First-principles data

MgSrSe2 (R-3m), +1.5% isotropic strain within the (0001) plane / PBE / strain energy per atom 3.279 meV atom⁻¹ / average in-plane normal stress (+ tensile, − compressive) 1.339 GPa
tetragonal rutile tin(IV) oxide, -3% isotropic strain within the (001) plane / PET-OMat-S (machine-learned potential) / strain energy per atom 19.66 meV atom⁻¹ / average in-plane normal stress (+ tensile, − compressive) -8.648 GPa
AlGaCu2O4 (C2/m), -1% isotropic strain within the (001) plane / PBE / strain energy per atom 3.072 meV atom⁻¹
Ti2CaBaO6 (P4/mmm), +1.6% [110] uniaxial strain, lateral dimensions fixed / PBE / strain energy per atom 2.743 meV atom⁻¹ / uniaxial stress (tension positive) 4.782 GPa
FeMnTe2, nanosheet, in-plane uniaxial ε = +1%, ⊥ shortest lattice translation / SevenNet-0 (machine-learned potential) / strain energy per atom 0.443 meV atom⁻¹ / uniaxial stress as force per unit width (positive for tension) 0.405 N/m
Fe6Co (C2/m), -1.5% uniaxial strain along [001], other dimensions held / PET-OMat-S (machine-learned potential) / strain energy per atom 2.267 meV atom⁻¹ / uniaxial stress (tension positive) -4.364 GPa
MoTi (Cmmm), -1.6% uniaxial deformation along [010] / EAM (force field) (remark: doubtful: it relaxed to a cell whose proportions differ from the given one's by over 8%) / strain energy per atom 2.948 meV atom⁻¹ / uniaxial stress (tension positive) -3.559 GPa
wurtzite CuI (P63mc), +2% uniaxial strain along [0001] / LDA / strain energy per atom 2.223 meV atom⁻¹ / uniaxial stress (tension positive) 1.396 GPa
TiFeBiPbO6 (Imm2), -1.5% isotropic strain within the (100) plane / MACE-MPA-0 (machine-learned potential) / strain energy per atom 3.405 meV atom⁻¹ / average in-plane normal stress (+ tensile, − compressive) -2.562 GPa
BiSbTe3 (R3m), +1.5% uniaxial strain along [1-100], other dimensions held / PBE+D3(BJ) / strain energy per atom 1.728 meV atom⁻¹ / uniaxial stress (tension positive) 1.121 GPa
FeHfSr2O6 (Fm-3m), (001) biaxial strain, ε_∥ = +1.6%, ε_⊥ = 0 / PBEsol (remark: doubtful) / strain energy per atom 7.933 meV atom⁻¹ / average in-plane normal stress (+ tensile, − compressive) 6.683 GPa
Si2GeO6 (C222), +1% biaxial strain in the (001) plane / rigid-ion Morse (force field) / strain energy per atom 1.206 meV atom⁻¹ / average in-plane normal stress (+ tensile, − compressive) 1.292 GPa